{"compound": "YZrRe2Os2", "space_group": "P3m1", "method": "r2SCAN", "theoretical density [g cm⁻³]": 14.65, "decomposition energy (negative if stable) [meV atom⁻¹]": 24, "cohesion energy [eV per atom]": 7.21, "DOS at the Fermi level [per eV per atom]": 0.92}
{"compound": "Zr5Sn3", "space_group": "P6_3/mcm", "method": "r2SCAN", "theoretical density [g cm⁻³]": 7.40, "decomposition energy (negative if stable) [meV atom⁻¹]": -29, "cohesion energy [eV per atom]": 5.41, "DOS at the Fermi level [per eV per atom]": 0.49}
{"compound": "Y13N15", "space_group": "P4/mmm", "method": "r2SCAN", "theoretical density [g cm⁻³]": 5.33, "decomposition energy (negative if stable) [meV atom⁻¹]": 46, "cohesion energy [eV per atom]": 6.25}
{"compound": "Th2ZrN4", "space_group": "Pbam", "method": "r2SCAN", "theoretical density [g cm⁻³]": 9.52, "decomposition energy (negative if stable) [meV atom⁻¹]": 58, "cohesion energy [eV per atom]": 7.03}
{"compound": "Mg4ZnO5", "space_group": "C2/m", "method": "r2SCAN", "theoretical density [g cm⁻³]": 4.32, "cohesion energy [eV per atom]": 4.94}
{"compound": "Li14Ir5B10C10", "space_group": "R-3m", "method": "r2SCAN+D4", "theoretical density [g cm⁻³]": 6.05, "decomposition energy (negative if stable) [meV atom⁻¹]": 74, "DOS at the Fermi level [per eV per atom]": 0.19}
{"compound": "Zr4O5N2", "space_group": "C2/m", "method": "PBEsol", "theoretical density [g cm⁻³]": 5.01, "decomposition energy (negative if stable) [meV atom⁻¹]": 83}
{"compound": "Mg3CdBeTe5", "space_group": "P2_1", "method": "r2SCAN+rVV10", "theoretical density [g cm⁻³]": 4.45, "decomposition energy (negative if stable) [meV atom⁻¹]": 19, "cohesion energy [eV per atom]": 3.11}
{"compound": "Pb8Cd(BO3)6", "space_group": "R-3", "experiment": "density = 7.159 g/cm³ (X-ray density)", "method": "r2SCAN", "theoretical density [g cm⁻³]": 6.93, "decomposition energy (negative if stable) [meV atom⁻¹]": 1, "cohesion energy [eV per atom]": 5.31}
{"compound": "Sc5Ir4Ga", "space_group": "Cmmm", "method": "r2SCAN", "theoretical density [g cm⁻³]": 10.43, "decomposition energy (negative if stable) [meV atom⁻¹]": 2, "cohesion energy [eV per atom]": 6.18, "DOS at the Fermi level [per eV per atom]": 0.20}
{"compound": "Ba2NF", "space_group": "R-3m", "method": "r2SCAN+rVV10", "theoretical density [g cm⁻³]": 5.68, "decomposition energy (negative if stable) [meV atom⁻¹]": -16, "cohesion energy [eV per atom]": 4.56}
{"compound": "Bi2(CN2)3", "space_group": "R-3c", "method": "r2SCAN", "theoretical density [g cm⁻³]": 4.50, "decomposition energy (negative if stable) [meV atom⁻¹]": 242, "cohesion energy [eV per atom]": 4.87}
{"compound": "Zn7In5N8", "space_group": "P3m1", "method": "r2SCAN", "theoretical density [g cm⁻³]": 6.05, "decomposition energy (negative if stable) [meV atom⁻¹]": 49, "cohesion energy [eV per atom]": 3.04}
{"compound": "Mn2Co2Ni2SnGe", "space_group": "R-3m", "method": "r2SCAN", "theoretical density [g cm⁻³]": 8.75, "decomposition energy (negative if stable) [meV atom⁻¹]": 20, "cohesion energy [eV per atom]": 4.29, "DOS at the Fermi level [per eV per atom]": 0.59}
{"compound": "CdZnSn2O6", "space_group": "P-1", "method": "r2SCAN", "theoretical density [g cm⁻³]": 6.75, "cohesion energy [eV per atom]": 4.29}
{"compound": "RbHfAsSe", "space_group": "P4/nmm", "method": "r2SCAN", "theoretical density [g cm⁻³]": 5.35, "decomposition energy (negative if stable) [meV atom⁻¹]": 35, "cohesion energy [eV per atom]": 4.39}